First-principles data

According to PBEsol+DMFT, Pd2CuAs in Fm-3m, no. 225 has a largest paramagnetic-state d-shell local moment at long times of 0.018 Bohr magnetons and a maximum equal-time d-shell moment of 0.707 Bohr magnetons. At the WC level, NbRh in P4/mmm, no. 123 shows a DOS within ~0.4 eV of E_F of 0.855 states/eV per atom. At the GGA-PBEsol level, Hf4IrRh3As4 in P-43m, no. 215 shows a G_VRH of 61.76 GPa, a Young's modulus (Voigt–Reuss–Hill average) of 165.4 GPa, a max. Γ phonon freq. (computed cell) of 217.5 cm⁻¹, a mixing energy relative to HfRhAs and HfIrAs in the F-43m structure of 0.606 meV/atom, a Poisson's ratio (Hill) of 0.339 and a polycrystalline P-wave velocity of 4.692 km s⁻¹. At the DD-r2SCANH+SOC level, a neutral In-on-Al antisite (site 1 of 2) in Sc2InAl2N5 in Imm2 (50-atom cell) shows a calculated width of the largest electronic gap close to E_F of 2.876 eV and a calculated occupied-unoccupied gap of 2.876 eV. According to r2SCAN+D3(BJ), MgLa2ZrO6 in P21/c has a calculated band-gap energy of 4.8 eV. At the DFT-LDA level, a neutral nickel-site vacancy (9-fold site) in ScNiAl in P31m, no. 157 (27-atom cell, from the pure elements) (remark: doubtful: it includes the strain energy of another functional's geometry) shows a formation energy E_f of 1.6 eV. According to MEAM (force field), the (100) surface of Ni5Al3 in Pbam (4.9 Å film) has a surface energy of 1.8 J/m2. According to DFT-LDA, the Hf2NiAsP(10-10) surface in P63/mmc, no. 194 (9.8 Å film) has a WF of 3.9 eV.